Simulation summary

orthorhombic IrNbSe4 (Pmn21, no. 31) was studied in r²SCAN+rVV10, where its first-neighbor distance r(Nb–Se) equals 2.46 Å and its first-neighbor distance r(Ir–Se) equals 2.50 Å.

A (110) slab of tetragonal CrDyO4 (I41/amd, no. 141) (2 O termination above DyCr) was studied in r2SCAN, where its surface relaxation Δz of the outer O atoms (relative to the slab center, outward positive) equals 0.04 Å.

A self-trapped hole polaron in walstromite (Ca2BaSi3O9) was studied in r2SCAN, where its self-trapping energy E_ST equals 1.13 eV, its energy level above the valence band maximum equals 2.59 eV and its lattice distortion energy equals 1.46 eV.

Within r²SCAN+rVV10, a (010) slab of triclinic CsPO2S (P-1, no. 2) (S termination above Cs) is found to have a surface relaxation Δz of the outer S atoms (relative to the slab center, outward positive) of 0.04 Å.